Compound	Symmetry	System	Method	Remark	Result
zinc-blende InSb	F-43m	+2.4% uniaxial strain along [001], other dimensions held	r2SCAN	-	average nearest-neighbor distance 2.862 Å; shortest In nearest-neighbour distance 2.862 Å; distance from indium to the furthest atom in its first coordination sphere 2.862 Å
W5Mo	P-3m1	on the lattice of Ta5Mo	r2SCAN	-	average nearest-neighbor distance 2.834 Å; average first-shell bond length around the W site 3.002 Å
AuIn2SbTe2	No. 119	constrained to the AgIn2SbTe2 lattice	r2SCAN	-	average nearest-neighbor distance 2.797 Å; ⟨d_NN⟩ (Au site, 4-fold coordination) 2.756 Å
Zr2CN	No. 59	constrained to the Nb2CN lattice	r2SCAN	-	average nearest-neighbor distance 2.210 Å; ⟨d_NN⟩ (Zr site, 6-fold coordination) 2.227 Å
PbSiGe2	No. 12	constrained to the SnSiGe2 lattice	r2SCAN	-	average nearest-neighbor distance 2.444 Å; ⟨d_NN⟩ (Pb site, 4-fold coordination) 2.656 Å
Rb2LiRhBr6	P-3m1	+3% uniaxial strain along [11-20], other dimensions held	r2SCAN	-	average nearest-neighbor distance 2.744 Å; shortest Rb nearest-neighbour distance 3.591 Å; distance from rubidium to the furthest atom in its first coordination sphere 3.804 Å
TiSi2C3	P3m1	+1% biaxial strain in the (10-10) plane, other dimensions held	r2SCAN	-	average nearest-neighbor distance 1.922 Å; shortest Ti nearest-neighbour distance 1.994 Å; distance from titanium to the furthest atom in its first coordination sphere 2.104 Å
hafnium vanadium indium carbide (HfVInC)	No. 164	constrained to the TiVInC lattice	r2SCAN	-	average nearest-neighbor distance 2.287 Å; ⟨d_NN⟩ (Hf site, 3-fold coordination) 2.185 Å
CuBC4N4 (copper(I) tetracyanoborate)	No. 215	(111) biaxial strain, ε_∥ = +2.4%, ε_⊥ = 0	r2SCAN	-	average nearest-neighbor distance 1.283 Å; shortest B nearest-neighbour distance 1.601 Å; distance from boron to the furthest atom in its first coordination sphere 1.603 Å
Al-Ru-Ga compound Al2RuGa3	No. 166	constrained to the Mg2RuGa3 lattice	PBEsol	-	average nearest-neighbor distance 2.678 Å; ⟨d_NN⟩ (Al site, 16-fold coordination) 3.066 Å
lithium magnesium bromide (Li2MgBr4)	No. 65	sheared by +0.75% between the [100] and [001] axes	HSE06	-	average nearest-neighbor distance 2.688 Å; shortest Li nearest-neighbour distance 2.741 Å; distance from lithium to the furthest atom in its first coordination sphere 2.765 Å
monoclinic aluminum niobate	-	(001) biaxial strain, ε_∥ = +2%, ε_⊥ = 0	r2SCAN	-	average nearest-neighbor distance 1.878 Å; shortest O nearest-neighbour distance 1.798 Å; distance from oxygen to the furthest atom in its first coordination sphere 2.201 Å
Sr2Cr3As2O2	No. 119	(001) biaxial strain, ε_∥ = -3%, ε_⊥ = 0	r2SCAN	-	average nearest-neighbor distance 2.338 Å; shortest O nearest-neighbour distance 1.965 Å; distance from oxygen to the furthest atom in its first coordination sphere 1.965 Å
LaAl2Si2	P-3m1	on the lattice of MgAl2Si2	PBEsol	-	average nearest-neighbor distance 2.530 Å; ⟨d_NN⟩ (La site, 6-fold coordination) 2.923 Å
vanadium indium nitride (V2InN)	No. 194	constrained to the Ti2InN lattice	r2SCAN	-	average nearest-neighbor distance 2.294 Å; ⟨d_NN⟩ (V site, 3-fold coordination) 2.036 Å
V-Pb compound V3Pb	No. 63	constrained to the Ti3Pb lattice	PBEsol	doubtful	average nearest-neighbor distance 2.510 Å
silver lithium lanthanum phosphide (AgLi2LaP2)	No. 164	constrained to the NaLi2LaP2 lattice	HSE06	-	average nearest-neighbor distance 2.690 Å; ⟨d_NN⟩ (Ag site, 12-fold coordination) 2.859 Å
Mo3W	Pm-3n	on the lattice of Ta3W	r2SCAN	-	average nearest-neighbor distance 2.686 Å; ⟨d_NN⟩ (Mo site, 14-fold coordination) 3.032 Å
CsI2	C2/m	+2% biaxial strain in the (100) plane, other dimensions held	r2SCAN	-	average nearest-neighbor distance 3.348 Å; shortest Cs nearest-neighbour distance 3.839 Å; distance from cesium to the furthest atom in its first coordination sphere 4.397 Å
Ga3AlPAs3	No. 38	(001) biaxial strain, ε_∥ = +1.5%, ε_⊥ = 0	HSE06	-	average nearest-neighbor distance 2.440 Å; shortest Ga nearest-neighbour distance 2.417 Å; distance from gallium to the furthest atom in its first coordination sphere 2.490 Å
CuGa3P2Te2	No. 115	constrained to the CuGa3P2Se2 lattice	HSE06	-	average nearest-neighbor distance 2.365 Å; ⟨d_NN⟩ (Te site, 4-fold coordination) 2.484 Å
Zn7P	Fm-3m	on the lattice of Cu7P	r2SCAN	-	average nearest-neighbor distance 2.540 Å; ⟨d_NN⟩ (Zn site, 12-fold coordination) 2.540 Å
FeSi2 (iron disilicide)	No. 123	(001) biaxial strain, ε_∥ = -2.4%, ε_⊥ = 0	r2SCAN	-	average nearest-neighbor distance 2.316 Å; shortest Fe nearest-neighbour distance 2.317 Å; distance from iron to the furthest atom in its first coordination sphere 2.317 Å
wolframite indium tantalate	-	(001) biaxial strain, ε_∥ = +1%, ε_⊥ = 0	HSE06	-	average nearest-neighbor distance 1.968 Å; shortest In nearest-neighbour distance 2.148 Å; distance from indium to the furthest atom in its first coordination sphere 2.261 Å
Ti3InN	Pm-3m	+4.5% uniaxial strain along [001], other dimensions held	r2SCAN	-	average nearest-neighbor distance 2.282 Å; shortest In nearest-neighbour distance 2.956 Å; distance from indium to the furthest atom in its first coordination sphere 3.024 Å
Ti-In compound TiIn	No. 51	constrained to the TiAl lattice	r2SCAN	-	average nearest-neighbor distance 2.759 Å; ⟨d_NN⟩ (In site, 12-fold coordination) 2.836 Å
indium gallium telluride (InGaTe3)	No. 36	ε = +4.5% along [100], all other strain components zero	r2SCAN+D3(BJ)	-	average nearest-neighbor distance 2.696 Å; shortest Te nearest-neighbour distance 2.592 Å; distance from tellurium to the furthest atom in its first coordination sphere 3.089 Å
tantalum indium boride (Ta3InB)	No. 221	constrained to the Zr3InB lattice	r2SCAN	-	average nearest-neighbor distance 2.522 Å; ⟨d_NN⟩ (Ta site, 2-fold coordination) 2.329 Å
InAl3P2Sb2	P-4m2	on the lattice of InGa3P2Sb2	r2SCAN	-	average nearest-neighbor distance 2.519 Å; ⟨d_NN⟩ (Al site, 4-fold coordination) 2.559 Å
ZnBiAsSe	R3m	on the lattice of ZnInAsSe	r2SCAN	-	average nearest-neighbor distance 2.497 Å; ⟨d_NN⟩ (Bi site, 4-fold coordination) 2.815 Å
strontium palladium antimonide (SrPdSb)	No. 187	ε = +3% along [1-100], all other strain components zero	r2SCAN	-	average nearest-neighbor distance 2.934 Å; shortest Sb nearest-neighbour distance 2.669 Å; distance from antimony to the furthest atom in its first coordination sphere 2.686 Å
In3NAs2	No. 156	constrained to the In3NP2 lattice	r2SCAN	-	average nearest-neighbor distance 2.371 Å; ⟨d_NN⟩ (As site, 4-fold coordination) 2.524 Å